Simulation summary

crystal & symmetry & system & method & remark & result \\
\hline
FeO6Sr2Ta & Fm-3m & - & HSE06 & not the ground state & Γ-point frequency of the computational cell's topmost phonon branch 878.6 cm-1; maximum site-projected spin moment 4.192 Bohr magnetons \\
CuKMgS2 & P2/c & at 4.5 GPa & HSE06 & - & volume 20.7 Å^3/atom \\